Calculated properties

Q: What does finite-field PBEsol give for those unreacted O-H bonds that were held in place (4 per cell) around the step O-HfCl3* + H2O → O-HfCl2(OH)* + HCl (earlier: HfCl4 binds at O-H and loses Cl as HCl) on hydroxylated monoclinic HfO2(-111), with 2.3 terminal OH and 2.3 bridging OH per nm² (1.3 nm² cell) (remark: not checked against measurements; each bond is taken as a local mode)?
A: The combined infrared band strength of their stretches prior to the step, for polarisation normal to the surface is 86 km/mol.

Q: What does finite-field PBEsol give for those unreacted O-H bonds that were held in place (7 per cell) around the step O-HfCl3* + H2O → O-HfCl2(OH)* + HCl (earlier: HfCl4 binds at O-H and loses Cl as HCl) on La₂O₃(0001) (hexagonal, hydroxylated, 10.0 OH/nm²) (1.2 nm² cell) (remark: not checked against measurements; one of several forms of this termination; each bond is taken as a local mode)?
A: The combined infrared band strength of their stretches prior to the step, for polarisation normal to the surface is 110 km/mol.

Q: What does finite-field PBEsol give for those unreacted Si-H bonds that were held in place (14 per cell) around the step Cl* + H* → HCl(g) (with one atom from each of two neighbouring top atoms that aren't dimerised (SiH-Cl and GeH-H); each site atom also has an outer H) on Si (001) (2×1 phase, H-capped elsewhere) (2.4 nm² cell) (remark: not checked against measurements; each bond is taken as a local mode)?
A: The combined infrared band strength of their stretches prior to the step, for polarisation normal to the surface is 165 km/mol.